First-principles data

SnSi7 [P-4m2] was studied in HSE06 hybrid DFT, where its calculated largest spacing between adjacent energy levels near the Fermi level equals 0.883 eV and its calculated highest occupied to lowest unoccupied eigenvalue gap equals 0.883 eV.
Pd2Pt [I4/mmm, #139] was studied in DFT (PBEsol), where its electronic DOS in a window of about ±0.2 eV centered on the Fermi energy equals 2.117 states/eV per atom.